Computed values

Task: estimate the DFT-r2SCAN result for Be2Pt [P4/nmm].
Answer: formation energy -0.52 eV per atom